First-principles data

Calculations on FeSc35Sb18P18 (P3m1) (element: Fe) with r2SCAN meta-GGA yield a span of ⁵⁷Fe chemical isomer shifts among the iron sites of 0.00 mm/s and a ⁵⁷Fe quadrupole splitting of 0.04 mm/s.